AgMg3Pd4 in R-3m | DFT (r2SCAN) | ε2^inter(3 eV) 7.0 | ε2^inter(5 eV) 4.0
MgS5Sr2U in Cmc21 | DFT (r2SCAN) | electron density-of-states effective mass 6.9 mₑ | effective density of states in the conduction band at 300 K 4.5e+20 per cm³ | ΔE to next CB (same spin) 0.00 eV | spin splitting between the conduction band edges 0.68 eV | effective mass of holes 1.7 mₑ | effective hole mass for density of states calculations 1.8 mₑ
Nb13Pd3 in Amm2 | DFT (r2SCAN) | ρλ figure of merit along the worst transport axis 14.9 ×10⁻¹⁶ Ω m²
Cl5Cs2Tl3 in C2/m | r²SCAN + spin-orbit coupling | SOC-induced valence-band spin splitting 0.00 meV | linear spin-splitting coefficient for holes 0.00 eV Å | spin-splitting energy ΔE (CB) 0.00 meV | SOC-induced spin-splitting parameter α (conduction band) 0.00 eV Å